Simulation summary

optB86b-vdW run on ZnSb2F8 (space group P21/c) finished: calculated density = 4.82 g/cm³, energy relative to competing phases = 29 meV atom⁻¹